{"formula": "LaScIr", "sg": "P4/nmm", "case": "(103) surface", "xc": "r2SCAN+rVV10", "surface energy per unit area [J/m2]": 1.31}
{"formula": "Hf3AlN2", "sg": "P6_3/mmc, No. 194", "case": "neutral vacant Al site (Va_Al), at the Al-rich extreme", "xc": "r2SCAN meta-GGA", "formation enthalpy [eV]": 3.85}
{"formula": "(C6H13N2)(H2AsO4)·H2O", "sg": "P-1, No. 2", "xc": "r2SCAN+rVV10", "modulus of rigidity [GPa]": 8, "modulus of elasticity [GPa]": 21}
{"formula": "CaSr26O27", "sg": "Fm-3m, No. 225", "xc": "r2SCAN0", "magnetic moment [Bohr magnetons per atom]": 0.00}